Computed values

Task: estimate the r²SCAN+rVV10 result for recoil-free γ-ray resonance absorption by tin-119 in monoclinic Ag3Sn4Te8 (C2/m).
Answer: ⟨δ⟩ relative to CaSnO3 or SnO2 2.64 mm/s